First-principles data

formula & symmetry & system & method & cell volume per atom [Å³/atom] \\
\hline
Cs₂Ta₂Se₃S₃ & P3m1, trigonal & 2/2 SL & PET-OMat-S (machine-learned potential) & 31.5 \\
TaNbVC₂ & R3m, rhombohedral & - & MACE-MPA-0 (machine-learned potential) & 12.1 \\